First-principles data

MoOCl₄(ads) → MoOCl₃(ads) + Cl(ads) on Mo(321) at an O precoverage of 10.8 nm⁻², slab cell with a surface area of 1.11 nm² | RPBE//rev-vdW-DF2 (remark: the layer rearranges into a higher form than its reference, and a lower one may exist; it may split as it lands; the barrier may be too high, as the path starts above the reactants' lowest state) | forward barrier E_a,fwd, referenced to the adsorbed reactant 0.63 eV
SiBr₃N(CH₃)₂(ads) → SiBr₂N(CH₃)₂(ads) + Br(ads) on Si-terminated C54-phase TiSi₂(111) | optB88-vdW//rev-vdW-DF2 (remark: the same calculation in rev-vdW-DF2 missed its lab check) | forward barrier E_a,fwd, referenced to the adsorbed reactant 0.61 eV | transition-state energy relative to the gas-phase reactant -0.25 eV
the reaction Ta(HCl)(NH)* → Ta(NH)* + HCl* on N-terminated ε-TaN(10-11) | optB88-vdW//rev-vdW-DF2 (remark: the same calculation in rev-vdW-DF2 missed its lab check; a lower path, on which other bonds change too, may exist; a reactant or product has no intact minimum; further bonds break past the saddle) | forward barrier E_a,fwd, referenced to the adsorbed reactant 0.56 eV
the reaction Ni(CH3N(CH3)CH2CHN(CH3)CH3)* → Ni* + CH3N(CH3)CH2CHN(CH3)CH3* on Al/Ni-terminated NiAl(110) | optB88-vdW//rev-vdW-DF2 (remark: the same calculation in rev-vdW-DF2 missed its lab check; the saddle has no imaginary mode on a rigid slab; DFT didn't follow the whole path) | forward barrier E_a,fwd, referenced to the adsorbed reactant 1.21 eV
the reaction CHF3* → CF3* + H* on Rh(111) | RPBE//rev-vdW-DF2 (remark: the reactant is unbound in this method, so this means little) | forward barrier E_a,fwd, referenced to the adsorbed reactant 1.25 eV
CH₃CH(CH₃)NC(CH₂)NCH(CH₃)CH₃(ads) → CH₃CH(CH₃)NCCH₂(ads) + CH₃CH(CH₃)N(ads) on CoSi₂(111) with Si termination | RPBE//rev-vdW-DF2 | forward barrier E_a,fwd, referenced to the adsorbed reactant 0.72 eV
decomposition of adsorbed CNC(CH₂)NC to adsorbed CH₂CNC and adsorbed CN on Ru(0001) with 9.8 preadsorbed O atoms per nm², slab cell with a surface area of 1.02 nm² | rev-vdW-DF2 (remark: this method missed its lab check on clean surfaces' barriers) | forward barrier E_a,fwd, referenced to the adsorbed reactant 1.23 eV | reverse reaction barrier with respect to separately adsorbed products 0.11 eV | E_TS(covered) − E_TS(clean), both relative to the gas phase 1.82 eV
surface reaction CHC_ads → C2_ads + H_ads on single-crystal Ni(111) | rev-vdW-DF2 (remark: this method missed its lab check) | forward barrier E_a,fwd, referenced to the adsorbed reactant 1.30 eV
CH₃C(CH₂)NC(CH₃)N* → CH₃C(CH₂)N* + CH₃CN* on Cu(111) | RPBE//rev-vdW-DF2 | forward barrier E_a,fwd, referenced to the adsorbed reactant 1.45 eV
the reaction N2H4* → 2 NH2* on Ir(111) precovered with 7.8 NH per nm², 1.03 nm² cell | RPBE//rev-vdW-DF2 (remark: the layer rearranges into a higher form than its reference, and a lower one may exist; the barrier may be too high, as the path starts above the reactants' lowest state; the reactant is unbound in this method, so this means little) | forward barrier E_a,fwd, referenced to the adsorbed reactant 0.77 eV
SiH₂F₂* → SiH₂F* + F* step on the Si-terminated RhSi(011) slab (MnP prototype, axes b < a < c) | RPBE//rev-vdW-DF2 (remark: further bonds break past the saddle) | forward barrier E_a,fwd, referenced to the adsorbed reactant 0.41 eV | transition-state energy relative to the gas-phase reactant 0.47 eV
SiBrCl* → SiBr* + Cl* on the Si-terminated tetragonal WSi₂(112) surface | rev-vdW-DF2 (remark: this method missed its lab check) | forward barrier E_a,fwd, referenced to the adsorbed reactant 0.29 eV